First-principles data

When tetragonal Cd3Hg2S5 (space group I-4m2, tetragonal) is calculated with DFT-PBEsol, the volume is 25 Å³ per atom.
When tetragonal N5NbTi4 (space group I4/mmm, tetragonal) is calculated with MACE-MPA-0 (machine-learned potential), the bulk modulus is 256 GPa.